## a Si vacancy near the interface of nitrided SiO2 on Si0.75Ge0.25(110) strained to Si, 8.5 Å into the Si0.75Ge0.25 from interface 1, at a site bonded to 3 Ge + 1 Si
HSE06 results
remark: one site in one model
total spin magnetisation in charge state -1: 1 μB
smallest Ge-Ge interatomic distance across the vacant site (charge state -1): 2.90 Å
largest Hirshfeld atomic magnetic moment, on Si, in charge state -1: 0.28 μB

## V_N–H pair near the Si3N4/GaN heterointerface on the polar faces, GaN(0001)/a-Si3N4, Ga face, interface 1, distance 1.2 Å into a-Si3N4
HSE06 results
remark: one site in one model
total spin magnetisation in charge state 0: 0.00 μB
nearest-neighbor distance of the H atom, to Si, charge state 0: 1.458 Å
intrinsic atomic orbital (IAO) partial charge of H in charge state 0: -0.16 e

## Sb_Se point defect in suspended monolayer 1T-SnSe2
HSE06 results
remark: a carrier spreads over the cell; such sites, shapes and spins missed their lab check
N_↑ − N_↓ (q = 0): 1 μB
shortest Sb–Se bond length, charge state 0: 2.58 Å
Sb atom height h relative to the outer atomic plane of the sheet at charge 0: 0.35 Å
q_Bader(Sb), charge state 0: 0.58 e

## Ge on Hf's site near the interface of monoclinic HfO2(001) on amorphous SiO2, in monoclinic HfO2, 0.5 Å from interface 2, at a 7-O coordinated site
HSE06 results
remark: one site in one model
total spin magnetisation in charge state +2: 0.00 μB
nearest-neighbor distance of the Ge atom, to O, charge state +2: 1.709 Å
intrinsic atomic orbital (IAO) partial charge of Ge in charge state +2: 1.65 e

## an O vacancy with 2 N in place of 2 O beside it near the interface of amorphous Al2O3 on amorphous InGaZnO4, 5.1 Å into the amorphous Al2O3 from interface 1
HSE06 results
remark: one site in one model; the defect moves or rebonds away from this site
total spin magnetisation in charge state +5: 1 μB
largest Hirshfeld atomic magnetic moment, on N, in charge state +5: 0.53 μB

## Si vacancy near the interface of a SiO2 layer on 4H-SiC(1-100), at a depth of 2.1 Å in the 4H-SiC from interface 2, site bound to 4 C
HSE06 results
remark: one site in one model; the defect moves or rebonds away from this site
total spin magnetisation in charge state +1: 1 μB
smallest C-C interatomic distance across the vacant site (charge state +1): 1.53 Å
largest Hirshfeld atomic magnetic moment, on C, in charge state +1: 0.45 μB

## O dangling bond (backed by three Hf) with Cl in place of the O near the interface of amorphous HfO2 on monolayer MoS2, 2.0 angstroms inside the HfO2 (amorphous) from interface 1
HSE06+D3(BJ) results
remark: one site in one model
total spin magnetisation in charge state 0: 0.00 μB
nearest-neighbor distance of the Cl atom, to Hf, charge state 0: 2.668 Å
intrinsic atomic orbital (IAO) partial charge of Cl in charge state 0: -0.36 e

## interstitial O near the Si(001)/HfO2 interface, 0.5 Å into the amorphous HfO2 from interface 1, the upper (001) face of Si against HfO2, bonded to 1 Hf + 2 Si at charge 0, bonded to 1 Hf + 1 Si at charge -2
HSE06 results
remark: one site in one model; its rebonding leaves an atom further out short of a bond
total spin magnetisation in charge state -1: 1 μB
nearest-neighbor distance of the O atom, to Si, charge state -1: 1.628 Å
intrinsic atomic orbital (IAO) partial charge of O in charge state -1: -0.94 e
largest Hirshfeld atomic magnetic moment, on Si, in charge state -1: 0.40 μB